Computed values

With r²SCAN, we obtain for Hf2ZnAl3 (space group R-3m) an enthalpy of formation of -0.50 eV per atom. With PET-OMat-S (machine-learned potential), we obtain for InTlAl3Sb5 (space group Imm2) an enthalpy of formation of -0.07 eV per atom.